* polar Pca2₁ ZrO$_2$ containing Ho on 6.25% of cation sites together with compensating O-site vacancies on 1.56% of O sites, stress-free, single Zr$_{30}$Ho$_2$O$_{63}$ special quasirandom structure, collective polarization reversal through the Pbcm intermediate with oxygen crossing the cation planes: r2SCAN+rVV10 (remark: this method missed its lab check; real films switch at far lower fields) homogeneous-switching coercive field from the path's steepest slope, forward 15.3 MV/cm, intrinsic E$_c$ from the steepest slope of the path (backward) 14.0 MV/cm